First-principles data

We ran r²SCAN+D4 on AgSe (C2/m) and found that its total magnetic moment per atom is 0.00 Bohr magnetons per atom. We ran DFT-r2SCAN on Ir2RbSb2 (I4/mmm) and found that its total magnetic moment per atom is 0.00 Bohr magnetons per atom. We ran r²SCAN+rVV10 on La2ThSi4 (P6/mmm) and found that its total magnetic moment per atom is 0.00 Bohr magnetons per atom. We ran DFT-r2SCAN on Mo4W2Rb3As6 (I4/mmm) and found that its total magnetic moment per atom is 0.00 Bohr magnetons per atom. We ran r²SCAN+rVV10 on Gd2CI2 (P-3m1) (remark: the magnetic order is undecided) and found that its total magnetic moment per atom is 0.00 Bohr magnetons per atom. When Ti5(CN2)N4 (R-3m) is calculated with DFT-r2SCAN, the total magnetic moment per atom is 0.00 Bohr magnetons per atom. When Bi2Mg2Ba (P-3m1) is calculated with r²SCAN+rVV10, the total magnetic moment per atom is 0.00 Bohr magnetons per atom. We ran DFT-r2SCAN on PdCa2NaH5 (I4/mcm) and found that its total magnetic moment per atom is 0.00 Bohr magnetons per atom. We ran DFT-r2SCAN on LiInSiO4 (Pnma) and found that its total magnetic moment per atom is 0.00 Bohr magnetons per atom. We ran DFT-r2SCAN on InRh2Y2 (P4/mbm) and found that its total magnetic moment per atom is 0.00 Bohr magnetons per atom. When Ga2BeO4 (Fd-3m) is calculated with DFT-r2SCAN, the total magnetic moment per atom is 0.00 Bohr magnetons per atom. When YTa5Ru4 (P4/mmm) is calculated with DFT-r2SCAN (remark: the magnetic order is undecided), the total magnetic moment per atom is 0.10 Bohr magnetons per atom. We ran DFT-PBE on Au3Y2BaGe3 (P-3m1) and found that its total magnetic moment per atom is 0.00 Bohr magnetons per atom. We ran r²SCAN+rVV10 on cubic perovskite CdCsBr3 (Pm-3m) and found that its total magnetic moment per atom is 0.00 Bohr magnetons per atom. When Ti3Ge3Sb2S (Cmme) is calculated with DFT-r2SCAN, the total magnetic moment per atom is 0.00 Bohr magnetons per atom. We ran r²SCAN+rVV10 on ZnCl2 (P-3m1) and found that its total magnetic moment per atom is 0.00 Bohr magnetons per atom. We ran DFT-PBE on BaCuP (P63/mmc) and found that its total magnetic moment per atom is 0.00 Bohr magnetons per atom. When TbCo2P2 (I4/mmm) is calculated with DFT-r2SCAN (remark: 4f moments left out; the magnetic order is undecided), the total magnetic moment per atom is 0.00 Bohr magnetons per atom. When RhZrAs (F-43m) is calculated with r²SCAN+rVV10, the total magnetic moment per atom is 0.00 Bohr magnetons per atom. We ran DFT-r2SCAN on Ru2AuAl3 (P4/mmm) and found that its total magnetic moment per atom is 0.00 Bohr magnetons per atom. We ran DFT-PBE on PtLaCa2 (Pnma) and found that its total magnetic moment per atom is 0.00 Bohr magnetons per atom. When Sc2HCl (P3m1) is calculated with DFT-r2SCAN, the total magnetic moment per atom is 0.00 Bohr magnetons per atom. We ran DFT-r2SCAN on NaVO2(OH)2 (Fdd2) and found that its total magnetic moment per atom is 0.00 Bohr magnetons per atom. We ran DFT-PBE on NaCl-type ThSe and found that its total magnetic moment per atom is 0.00 Bohr magnetons per atom. We ran r²SCAN+rVV10 on ScNa2Br4F (I4/m) and found that its total magnetic moment per atom is 0.00 Bohr magnetons per atom. When BaTa2O11As2 (R32) is calculated with DFT-r2SCAN, the total magnetic moment per atom is 0.00 Bohr magnetons per atom. When IrThYb (Cmcm) is calculated with r²SCAN+rVV10, the total magnetic moment per atom is 0.00 Bohr magnetons per atom. When OsNi3P2 (P-4m2) is calculated with DFT-r2SCAN, the total magnetic moment per atom is 0.00 Bohr magnetons per atom. We ran DFT-r2SCAN on MgPtAu (Cmmm) and found that its total magnetic moment per atom is 0.00 Bohr magnetons per atom. When Al2Ru2TbB (P4/mmm) is calculated with DFT-r2SCAN (remark: 4f moments left out), the total magnetic moment per atom is 0.00 Bohr magnetons per atom. We ran r²SCAN+D4 on GeS (P-3m1) and found that its total magnetic moment per atom is 0.00 Bohr magnetons per atom. We ran DFT-PBEsol on Ca3AsN (Im-3) and found that its total magnetic moment per atom is 0.00 Bohr magnetons per atom.